Simulation summary

Formula, Symmetry, Case, Method, Formation energy [eV/atom]
Ag4Y3Si4, #71, -, DFT (r2SCAN), -0.54
TiHfN2, #141, -, DFT (r2SCAN), -1.89
Cd4CaGe3, #123, without spin polarization, DFT (r2SCAN), -0.13
NbNaO2F2, #7, -, DFT (r2SCAN), -3.06
InScSb2O6, #146, -, r²SCAN+rVV10, -2.12
Pa2CaN4, #227, -, DFT (r2SCAN), -1.76
ZnCs2SiTe4, #5, -, r²SCAN+rVV10, -0.78
TaNaXe2Cl6, #225, -, r²SCAN+rVV10, -1.40
ZnIn2Se4, Amm2, -, optB86b-vdW, -0.54
Re2ThSi2, #139, -, DFT (r2SCAN), -0.51
La3MoO9B, #173, -, r²SCAN+rVV10, -3.30
PaP3, C2/m, -, DFT (r2SCAN), -0.74